DFT results

At the r²SCAN + harmonic transition-state theory level, migration of the H interstitial in Ti₅Si₃ (space group P6₃/mcm, No. 193) (direction of maximum diffusivity [001], in H₂ at 1 bar, extrapolated from infinite dilution, quantum tunneling and compound phases not considered) (remark: not checked against measurements; beyond the dilute limit, so only a formal value) shows a log10 P (permeability in atoms/m/s, T = 100 °C) of 21.2, a log10 P (permeability in atoms/m/s, T = 400 °C) of 20.0 and a log10 P (permeability in atoms/m/s, T = 800 °C) of 19.4.
At the r²SCAN+rVV10 + harmonic transition-state theory on rescaled r²SCAN geometries and vibrations level, migration of the O interstitial in Mo₂C (space group Pbcn, No. 60) (along the fastest direction [001], p(O₂) = 1 bar, assuming a dilute solution and no compound formation) (remark: not checked against measurements; the lowest interstitial has a host atom off its site, which may take a high barrier to reach; in the undisturbed crystal it would dissolve less, bind to vacancies more strongly and perhaps move faster; reaching this path from the most stable site may cost more; beyond the dilute limit, so only a formal value) shows a log10 P (permeability in atoms/m/s, T = 100 °C) of 13.1 and a log10 P (permeability in atoms/m/s, T = 400 °C) of 14.9.
At the RPBE + harmonic transition-state theory on rescaled r²SCAN geometries and vibrations level, migration of the Cl interstitial in Ag (space group Fm3̄m, No. 225) (Cl₂ atmosphere at 1 bar, treated as a dilute solid solution with no compound precipitation) (remark: not checked against measurements) shows a log10 P (permeability in atoms/m/s, T = 100 °C) of -13.8, a log10 P (permeability in atoms/m/s, T = 400 °C) of 0.4 and a log10 P (permeability in atoms/m/s, T = 800 °C) of 7.0.
At the r²SCAN + harmonic transition-state theory level, migration of the O interstitial in Ta₅N₆ (space group P6₃/mcm, No. 193) (along the fastest direction [001], p(O₂) = 1 bar, assuming a dilute solution and no compound formation) (remark: not checked against measurements; the real crystal is probably full of vacancies, unlike this ideal one; a lower path may have been missed) shows a log10 P (permeability in atoms/m/s, T = 100 °C) of -18.5, a log10 P (permeability in atoms/m/s, T = 400 °C) of -2.3 and a log10 P (permeability in atoms/m/s, T = 800 °C) of 5.2.
At the r²SCAN+rVV10 + harmonic transition-state theory on rescaled r²SCAN geometries and vibrations level, migration of the Cl interstitial in Ti₂AlN (space group P6₃/mmc, No. 194) (fastest diffusion direction, in the (001) plane, p(HCl) = p(H₂) = 1 bar, assuming a dilute solution and no compound formation) (remark: not checked against measurements; one saddle of the network is mostly a move of host atoms, with an assumed prefactor) shows a log10 P (permeability in atoms/m/s, T = 100 °C) of -40.3, a log10 P (permeability in atoms/m/s, T = 400 °C) of -14.8 and a log10 P (permeability in atoms/m/s, T = 800 °C) of -2.9.
At the r²SCAN + harmonic transition-state theory level, migration of the Cl interstitial in ZrSi₂ (space group Cmcm, No. 63) (kick-out configuration with Cl in place of Si at the energy minimum, transport along the fastest axis [100], 1 bar Cl₂ atmosphere, hypothetical dilute solution with no compound forming) (remark: not checked against measurements; one saddle of the network is mostly a move of host atoms, with an assumed prefactor; reaching this path from the most stable site may cost more) shows a log10 P (permeability in atoms/m/s, T = 100 °C) of -50.0, a log10 P (permeability in atoms/m/s, T = 400 °C) of -19.9 and a log10 P (permeability in atoms/m/s, T = 800 °C) of -5.9.
According to r²SCAN+rVV10 + harmonic transition-state theory on rescaled r²SCAN geometries and vibrations, P migration by the interstitial mechanism in Al3Sc (space group Pm-3m) (under 1 bar of P2, as if the solution stayed dilute and no compound formed) (remark: not checked against measurements) has a log10 P (permeability in atoms/m/s, T = 400 °C) of -2.0.
At the PBEsol + harmonic transition-state theory on rescaled r²SCAN geometries and vibrations level, S migration by the interstitial mechanism in MoN (space group Pnma) (at rest S takes a site of N and pushes that atom out, in the fastest direction, along [010], under 1 bar of S2, as if the solution stayed dilute and no compound formed) (remark: not checked against measurements; the defect's cell may have distorted, which slightly raises its energy; the small cell strains the interstitial, raising its energy; the barrier along one axis is at rougher settings; a lower path may have been missed) shows a log10 P (permeability in atoms/m/s, T = 100 °C) of -91.5, a log10 P (permeability in atoms/m/s, T = 400 °C) of -43.2 and a log10 P (permeability in atoms/m/s, T = 800 °C) of -20.7.
According to r²SCAN+rVV10 + harmonic transition-state theory on rescaled r²SCAN geometries and vibrations, migration of the B interstitial in Ta₂AlC (space group P6₃/mmc, No. 194) (ground state B_C with the C atom pushed out, fast direction lying in (001), p(B₂H₆) = p(H₂) = 1 bar, infinite dilution, compound formation suppressed) (remark: not checked against measurements; the lowest interstitial has a host atom off its site, which may take a high barrier to reach; in the undisturbed crystal it would dissolve less, bind to vacancies more strongly and perhaps move faster; reaching this path from the most stable site may cost more) has a log10 P (permeability in atoms/m/s, T = 100 °C) of -1.5.
At the RPBE + harmonic transition-state theory on rescaled r²SCAN geometries and vibrations level, Ar migration by the interstitial mechanism in RhAl (space group Pm-3m) (under 1 bar of Ar, as if the solution stayed dilute and no compound formed) (remark: not checked against measurements; the small cell strains the interstitial, raising its energy; the small cell strains the saddle, raising its energy; a lower path may have been missed) shows a log10 P (permeability in atoms/m/s, T = 100 °C) of -160.5, a log10 P (permeability in atoms/m/s, T = 400 °C) of -82.1 and a log10 P (permeability in atoms/m/s, T = 800 °C) of -45.7.
According to RPBE + harmonic transition-state theory on rescaled r²SCAN geometries and vibrations, migration of the Ar interstitial in Ru (space group P6₃/mmc, No. 194) (fastest in-plane direction within (001), 1 bar Ar, dilute limit, no compound formation) (remark: not checked against measurements; the small cell strains the interstitial, raising its energy; the small cell strains the saddle, raising its energy) has a log10 P (permeability in atoms/m/s, T = 100 °C) of -185.9, a log10 P (permeability in atoms/m/s, T = 400 °C) of -96.3 and a log10 P (permeability in atoms/m/s, T = 800 °C) of -54.7.
At the r²SCAN+rVV10 + harmonic transition-state theory on rescaled r²SCAN geometries and vibrations level, migration of the S interstitial in TiAl₃ (space group I4/mmm, No. 139) (fastest diffusion direction, in the (001) plane, p(H₂S) = p(H₂) = 1 bar, assuming a dilute solution and no compound formation) (remark: not checked against measurements; one saddle of the network is mostly a move of host atoms, with an assumed prefactor) shows a log10 P (permeability in atoms/m/s, T = 100 °C) of -16.7, a log10 P (permeability in atoms/m/s, T = 400 °C) of -0.6 and a log10 P (permeability in atoms/m/s, T = 800 °C) of 7.0.